Calculated properties

| crystal | symmetry | case | method | remark | result |
|---|---|---|---|---|---|
| Pt1 Rh2 V1(1 0 0) slab | Ama2, No. 40 | 8.6 Å film | HSE06 | - | computed band gap 0.00 eV |
| Pd2Cu2Sn | C2/m | Zn substituting for Pd, 1 in 12 | r2SCAN | - | substitution energy 0.50 eV |
| 2H-WS₂ | P6₃/mmc, No. 194 | Ru atom occupying a W lattice site, 1 in 8 | OFR2 | doubtful: the moment doesn't fit the electron count, so bands are partly filled on this k-mesh | net spin moment of the cell 1.25 μB; largest spin moment on one atom 0.489 μB |
| Cu3In | I4/mmm | (100) surface, 7.6 Å film | mBEEF | doubtful: it includes the strain energy of another functional's geometry | surface energy 1.10 J/m² |
| Au1 Nb1 Ta1 | Ima2, No. 46 | - | MACE-MPA-0 (machine-learned potential) | - | highest zone-centre vibration of the computed cell 186.7 cm⁻¹; energy of mixing from Nb2Au and Ta2Au in the I4/mcm structure -1.055 meV/atom |
| Au3 Cu3 Ga1(0001) slab | P6₃/m, No. 176 | 4.5 Å film | PBEsol | - | density of states within about 0.2 eV of the Fermi level 0.329 states/eV per atom |
| Co1 Ge4 Pt2(1 1 0) slab | C2/m, No. 12 | 9.5 Å film | HSE06 | - | density of states within about 0.2 eV of the Fermi level 0.245 states/eV per atom |
| chalcopyrite ZnSnAs₂ | - | In atom occupying a Zn lattice site, 1 in 8 | PBEsol+D3 | doubtful: it includes the strain energy of another functional's geometry | substitution energy 0.57 eV |
| Ge2 La1 Mn1 Nb1(1 0 0) slab | I4̄m2, No. 119 | 8.1 Å film | BEEF-vdW | - | density of states within about 0.2 eV of the Fermi level 0.733 states/eV per atom; spin polarisation near the Fermi level 12.07 %; largest spin moment on one atom 3.181 μB |
| Ir1 Ti4 Zr1(1 0 0) slab | C2/m, No. 12 | 4.0 Å film | PBEsol | - | surface energy 2.35 J/m² |
| Hf2TiNi | P4/mmm | - | SG4 | - | computed band gap 0.00 eV |
| CaLaRu2Sn2 | P4mm | Ga substituting for Sn (site 2 of 2), 1 in 8 | r2SCAN | - | lattice constant a 4.582 Å; lattice constant c 6.945 Å; mean distance from the doped site to its 4 nearest neighbours 2.529 Å; change in volume per atom -1.016 % |
| Ca1 P1 Pt1 | P2₁3, No. 198 | neutral interstitial O, 24-atom cell, from the pure elements | r2SCAN | - | formation energy -2.92 eV |
| MgRhIn2 | Cmcm | (001) surface, 12.6 Å film | PBEsol | - | surface energy 1.11 J/m² |
| Nb1 Ni2 Si4 Ti1 | P4mm, No. 99 | - | HSE06 | - | density of states within about 0.4 eV of the Fermi level 0.436 states/eV per atom |
| Sc2 Te3(0001) slab | R3̄c, No. 167 | 9.9 Å film | HSE06 | - | mean distance to the nearest neighbour 2.882 Å; distance between the film's outermost nuclei 6.736 Å; shortest distance between two atoms 2.833 Å |
| ZrSb | Cmcm | (010) surface, 5.2 Å film | PBEsol | - | density of states within about 0.2 eV of the Fermi level 0.911 states/eV per atom |
| Cd7 Hg1 S7 Se1 | R3m, No. 160 | neutral S self-interstitial, 48-atom cell | r2SCAN | - | computed widest gap near the Fermi level 0.722 eV; computed gap between filled and empty levels 0.722 eV |
| Ca2 O6 Sb1 Sc1 | Fm3̄m, No. 225 | - | PBEsol | - | volume 12.7 Å³ per atom |
| BaMgO2 | Pnma | (010) surface, 8.7 Å film | HSE06 | - | computed band gap 3.25 eV |
| Zr2VFe3 | R-3m | Pt substituting for Fe, 1 in 12 | r2SCAN | doubtful | density of states within about 0.4 eV of the Fermi level 0.888 states/eV per atom; spin polarisation near the Fermi level -3.03 %; net spin moment of the cell 11.99 μB; largest spin moment on one atom 2.041 μB |
| CaIr2B2 | Fddd | (010) surface, 9.2 Å film | HSE06 | - | density of states within about 0.2 eV of the Fermi level 0.286 states/eV per atom |
| As2 Bi1 Y3 | P3̄m1, No. 164 | - | OFR2 | doubtful: it includes the strain energy of another functional's geometry | formation energy -1.47 eV per atom |
| Cu2 Nb1(1 0 1) slab | I4/mmm, No. 139 | 10.5 Å film | optB86b-vdW | doubtful: it includes the strain energy of another functional's geometry | surface energy 2.24 J/m² |
| In1 Ni3 Sn5 | P6/mmm, No. 191 | neutral interstitial N, 27-atom cell, from the pure elements | MACE-MPA-0 (machine-learned potential) | - | formation energy 1.60 eV |
| C5 Nb2 Si2 Zr1 | P3m1, No. 156 | P atom occupying a Si lattice site (site 2 of 2), 1 in 8 | PBEsol | - | substitution energy 0.94 eV |
| Mg4 Sb1 Sn1 | P4/mmm, No. 123 | neutral missing Sb atom, 48-atom cell, from the pure elements | MACE-MPA-0 (machine-learned potential) | - | formation energy 1.78 eV |
| Au2 In6 Pd1(0 0 1) slab | Immm, No. 71 | 6.9 Å film | PBEsol | - | surface energy 0.75 J/m² |
| Fr1 Hg1 Li1 Se2 | I4̄m2, No. 119 | - | PET-MAD-S 1.6 (machine-learned potential) | - | shear modulus (Hill average) 14.85 GPa; Young's modulus (Hill average) 37.12 GPa; Poisson's ratio (Hill average) 0.249; longitudinal speed of sound in a polycrystal 2.626 km/s; transverse speed of sound in a polycrystal 1.517 km/s; elastic Debye temperature 160.9 K |
| Al5 Fe1 Mn4 | P4/mmm, No. 123 | neutral missing Al atom (site 1 of 3), 40-atom cell | PBEsol | doubtful | mean outward shift of the defect site's first shell of neighbours -0.071 Å; largest shift of a host atom 0.120 Å |
| Ba1 O5 Se2 | C2/c, No. 15 | neutral missing O atom (site 3 of 3), 32-atom cell, from the pure elements | r2SCAN+D4 | doubtful: it includes the strain energy of another functional's geometry | formation energy 2.58 eV |
| NbWIrO9 | P3 | neutral O interstitial, 36-atom cell | r2SCAN+rVV10 | - | density of states within about 0.4 eV of the Fermi level 0.303 states/eV per atom |